Calculated properties

| crystal | symmetry | functional | formation energy per atom [eV per atom] |
|---|---|---|---|
| ordered Na2S0.5Se0.5 | P4/mmm | LDA | -1.11 |
| BAl3N2P2 | P3m1 | RPA@r²SCAN | -0.40 |